Calculated properties

tantalum phosphide (TaP) (space group No. 109) (-2.4% uniaxial strain along [110], other dimensions held) was studied in DFT (r2SCAN), where its average distance from each atom to its closest neighbor equals 2.485 Å, its minimum distance from Ta to its nearest neighbors equals 2.485 Å and its first-shell Ta bond distance (max.) equals 2.537 Å.